First-principles data

rhombohedral AsCdISr [R-3m], +2% biaxial strain parallel to (0001); rVV10; V/N: 33.9 Å³ per atom
monoclinic AsCd2Ge2P3 [C2], under uniaxial strain of -2% in the [100] direction; vdW-DF-cx; V/N: 23.2 Å³ per atom
trigonal Ga2SSe [P3m1], under uniaxial strain of +0.5% in the [1-100] direction; HSE06+D3(BJ); V/N: 22.2 Å³ per atom
SnZr2S3Se3 [P3m1]; vdW-DF3-opt2; V/N: 24.0 Å³ per atom
monoclinic CdNa2S3SeSn [Cm]; HSE06 hybrid DFT; V/N: 27.8 Å³ per atom
rhombohedral S5SeSn3 [R3]; vdW-DF2; V/N: 26.3 Å³ per atom
cubic IrMgSb [F-43m]; r2SCAN meta-GGA; V/N: 20.0 Å³ per atom
trigonal MgSr2Te3 [P-3m1]; DFT-LDA; V/N: 31.3 Å³ per atom
ScRhPt2 [P4/mmm]; optB88-vdW; V/N: 15.8 Å³ per atom
tetragonal Mg3O5Zn2 [I4/mmm]; r2SCAN meta-GGA; V/N: 9.5 Å³ per atom
SrTlO6I [P312]; DFT (PBEsol); V/N: 15.3 Å³ per atom
Zr3NiO [Cmcm], +1.5% biaxial strain in the (010) plane; HSE06 hybrid DFT; V/N: 16.2 Å³ per atom